compound	space group	system	functional	remark	mean electron mass [m_e]	expt.
LaBiLu2O6	P-3m1	-	r2SCAN	-	0.54	-
beta-GaSe	-	(0001)-plane biaxial strain: +1.2%	PBEsol+D3(BJ)	-	0.08	unstrained GaSe (hexagonal, P63/mmc): electron mass = 1.6 m_e (along c)
calcite BLuO3	R-3c, rhombohedral	-	AM05	-	0.47	-
monoclinic HfO6Zr2	C2, monoclinic	-	PBE	-	0.63	-
cinnabar (HgS)	P3221	-	PBE+D3(BJ)	doubtful	0.70	HgS (β, F-43m): electron mass = 0.028 m_e
orthorhombic AlGa2InSb4	Pmm2, orthorhombic	-	LDA	doubtful: the gap is so narrow that the bands may be inverted	0.02	-
tetragonal HfO4Sn	I4_1md, tetragonal	pressurized to 15 GPa	PBE	-	0.32	-
zircon (O4SiZr)	-	(100)-plane biaxial strain: +1.5%	r2SCAN	doubtful	3.45	-